Calculated properties

- tungsten dioxide [Fm-3m, No. 225]: DFT-LDA (remark: without LO-TO splitting) ω_max(Γ) 568 cm⁻¹